Calculated properties

r2SCAN+rVV10 gives an individual lead atom adsorbed on Si(111) whose outermost atoms are each terminated by one chlorine atom (remark: may depend on the cell and k-mesh) a shortest distance to an Cl atom at the transition state of the lowest-barrier hop of 2.74 Å, a h_TS of the easiest hop (zero at the clean surface's outermost atom) of 0.66 Å and an abs(μ_spin) on the adatom (Hirshfeld, easiest-hop saddle) of 0.50 Bohr magnetons.